Calculated properties

r²SCAN+rVV10 predicts that a surface O atom (bonded to 2 Mg, and to Ti of the adsorbate; 0.7 Å above the adsorbate-free surface's top heavy atom) beside the adsorbed product of the step TiCl4 → TiCl3* + Cl* on bare MgO(100) (coverage 0.71 per nm²) (remark: the product may have lower forms) has a shortest bond length O-Mg of 2.05 Å, a longest bond length O-Mg of 2.09 Å and a bond length O-Ti (to the adsorbate) of 1.89 Å.